{"formula": "melt-quenched amorphous Sb₀.₄Te₀.₂₉Se₀.₃₁", "xc": "r²SCAN", "remark": "a learned potential made the glass", "static k value": 36.8}
{"formula": "melt-quenched amorphous Ge₀.₀₅Sb₀.₁₇Se₀.₇₈", "xc": "r²SCAN+rVV10", "remark": "a learned potential made the glass", "density [g/cm3]": 4.638, "E [GPa]": 13.8, "bond length (mean) [Å]": 2.490, "formation energy [eV per atom]": -0.0554}
{"formula": "melt-quenched amorphous Sn₀.₇₅Ga₀.₂Zn₀.₀₅O₁.₈₅", "xc": "r²SCAN with HSE06's shift", "remark": "a learned potential made the glass", "n(633 nm)": 2.063}
{"formula": "melt-quenched amorphous Ba₀.₃₉Si₀.₃₅Al₀.₂₆O₁.₄₈", "xc": "r²SCAN", "remark": "a learned potential made the glass", "static k value": 9.78}
{"formula": "melt-quenched amorphous Al₀.₄₃B₀.₂₃P₀.₂₂Si₀.₁₂O₁.₇₈", "xc": "r²SCAN with HSE06's shift", "remark": "a learned potential made the glass", "theoretical Tauc optical gap [eV]": 6.96, "n(633 nm)": 1.510}
{"formula": "melt-quenched amorphous Ge₀.₁₃Sb₀.₅₇Te₀.₃", "xc": "r²SCAN with HSE06's shift", "remark": "a learned potential made the glass", "n(1550 nm)": 5.779}
{"formula": "melt-quenched amorphous Ge₀.₆₄Zr₀.₂₁Zn₀.₀₉Bi₀.₀₆O₁.₈₈", "xc": "r²SCAN", "remark": "a learned potential made the glass", "static k value": 10.9}
{"formula": "melt-quenched amorphous Ta₀.₈₂La₀.₁₂Nb₀.₀₆O₂.₃₈", "xc": "r²SCAN+rVV10", "remark": "a learned potential made the glass", "density [g/cm3]": 7.287, "E [GPa]": 88.0, "mean cationic coordination number ⟨CN⟩": 5.91, "bond length (mean) [Å]": 2.052, "formation energy [eV per atom]": -3.12}
{"formula": "melt-quenched amorphous silicon lanthanum oxynitride (La/(Si+La) = 0.17, N/(N+O) = 0.83)", "xc": "r²SCAN", "remark": "a learned potential made the glass", "static k value": 11.4}
{"formula": "melt-quenched amorphous Hf₀.₅Si₀.₃La₀.₂O₁.₉", "xc": "r²SCAN+rVV10", "remark": "a learned potential made the glass", "density [g/cm3]": 6.707, "E [GPa]": 108, "mean cationic coordination number ⟨CN⟩": 5.79, "bond length (mean) [Å]": 2.118, "formation energy [eV per atom]": -3.52}
{"formula": "melt-quenched amorphous Ge₀.₃₄Sb₀.₁₃Te₀.₂₃Se₀.₃", "xc": "r²SCAN with HSE06's shift", "remark": "a learned potential made the glass", "n(1550 nm)": 3.933}
{"formula": "amorphous As35Ge23Se42", "xc": "r²SCAN with HSE06's shift", "remark": "a learned potential made the glass", "n(1550 nm)": 3.094}
{"formula": "melt-quenched amorphous Si₀.₃₉Ge₀.₃₅B₀.₂₆O₁.₈₇", "xc": "r²SCAN with HSE06's shift", "remark": "a learned potential made the glass", "theoretical Tauc optical gap [eV]": 5.70, "n(633 nm)": 1.527}
{"formula": "melt-quenched amorphous hafnium barium aluminum oxynitride (Ba/(Hf+Ba+Al) = 0.35, Al/(Hf+Ba+Al) = 0.05, N/(N+O) = 0.15)", "xc": "r²SCAN with HSE06's shift", "remark": "a learned potential made the glass", "theoretical Tauc optical gap [eV]": 4.14, "n(633 nm)": 2.014}
{"formula": "amorphous Hf56La24Sr20 oxide", "xc": "r²SCAN+rVV10", "remark": "a learned potential made the glass", "density [g/cm3]": 7.422, "E [GPa]": 96.5, "mean cationic coordination number ⟨CN⟩": 6.39, "bond length (mean) [Å]": 2.294, "formation energy [eV per atom]": -3.67}
{"formula": "melt-quenched amorphous In₀.₃₉Si₀.₂₆Sn₀.₂₆Zn₀.₀₉O₁.₇₂", "xc": "r²SCAN with HSE06's shift", "remark": "a learned potential made the glass", "theoretical Tauc optical gap [eV]": 2.83, "n(633 nm)": 1.917}
{"formula": "melt-quenched amorphous In₀.₆₂Zn₀.₂₂Sn₀.₁₆Ox", "xc": "r²SCAN with HSE06's shift", "remark": "a learned potential made the glass", "n(633 nm)": 2.131}
{"formula": "melt-quenched amorphous Zr₀.₅Nb₀.₃₅Ti₀.₁₅O₂.₁₇", "xc": "r²SCAN+rVV10", "remark": "a learned potential made the glass", "density [g/cm3]": 5.033, "E [GPa]": 115, "mean cationic coordination number ⟨CN⟩": 6.20, "bond length (mean) [Å]": 2.061, "formation energy [eV per atom]": -3.30}
{"formula": "melt-quenched amorphous zirconium hafnium oxynitride (Hf/(Zr+Hf) = 0.36, N/(N+O) = 0.08)", "xc": "r²SCAN+rVV10", "remark": "a learned potential made the glass", "density [g/cm3]": 7.053, "E [GPa]": 147, "mean cationic coordination number ⟨CN⟩": 6.51, "bond length (mean) [Å]": 2.133, "formation energy [eV per atom]": -3.50}
{"formula": "melt-quenched amorphous Si₀.₅₈Al₀.₁₆Ti₀.₁₅B₀.₁₁O₁.₈₆", "xc": "r²SCAN", "remark": "a learned potential made the glass", "static k value": 5.15}
{"formula": "melt-quenched amorphous In₀.₇₉Hf₀.₂₁O₁.₆", "xc": "r²SCAN", "remark": "a learned potential made the glass", "static k value": 16.1}
{"formula": "melt-quenched amorphous Zn₀.₆₃Hf₀.₂₅Mg₀.₁₂O₁.₂₅", "xc": "r²SCAN+rVV10", "remark": "a learned potential made the glass", "density [g/cm3]": 6.516, "E [GPa]": 105, "mean cationic coordination number ⟨CN⟩": 4.70, "bond length (mean) [Å]": 2.022, "formation energy [eV per atom]": -2.38}
{"formula": "melt-quenched amorphous Sb₀.₄₂Te₀.₂₅Se₀.₃₃", "xc": "r²SCAN with HSE06's shift", "remark": "a learned potential made the glass", "n(1550 nm)": 4.057}
{"formula": "melt-quenched amorphous Hf₀.₅₉Zr₀.₂₃Mg₀.₁Ti₀.₀₈O₁.₉", "xc": "r²SCAN", "remark": "a learned potential made the glass", "static k value": 19.3}
{"formula": "melt-quenched amorphous Zn₀.₃₇Ga₀.₃₆In₀.₂₇Ox", "xc": "r²SCAN", "remark": "a learned potential made the glass", "static k value": 13.5}
{"formula": "melt-quenched amorphous Ge₀.₃₁Se₀.₅₇S₀.₁₂", "xc": "r²SCAN with HSE06's shift", "remark": "a learned potential made the glass; this method failed a lab check: Tauc gap, between like materials", "theoretical Tauc optical gap [eV]": 1.74}
{"formula": "amorphous La47Ti30Hf15Si8 oxide", "xc": "r²SCAN+rVV10", "remark": "a learned potential made the glass", "density [g/cm3]": 5.872, "E [GPa]": 95.9, "mean cationic coordination number ⟨CN⟩": 6.28, "bond length (mean) [Å]": 2.261, "formation energy [eV per atom]": -3.61}
{"formula": "melt-quenched amorphous Ga₀.₅₃Zn₀.₄₇O₁.₂₇", "xc": "r²SCAN", "remark": "a learned potential made the glass", "static k value": 11.1}
{"formula": "melt-quenched amorphous Ti₀.₂₂Zr₀.₁₆Ta₀.₁₁Te₀.₅₁O₂.₀₆", "xc": "r²SCAN with HSE06's shift", "remark": "a learned potential made the glass", "theoretical Tauc optical gap [eV]": 3.69, "n(633 nm)": 2.191}
{"formula": "amorphous Ge23Te39Se38", "xc": "r²SCAN with HSE06's shift", "remark": "a learned potential made the glass; this method failed a lab check: Tauc gap, between like materials", "theoretical Tauc optical gap [eV]": 1.01}
{"formula": "melt-quenched amorphous Ge₀.₃₆As₀.₂₁Se₀.₂₅S₀.₁₈", "xc": "r²SCAN", "remark": "a learned potential made the glass", "static k value": 15.5}
{"formula": "melt-quenched amorphous Ge₀.₄Te₀.₃₅S₀.₂₅", "xc": "r²SCAN", "remark": "a learned potential made the glass", "static k value": 20.3}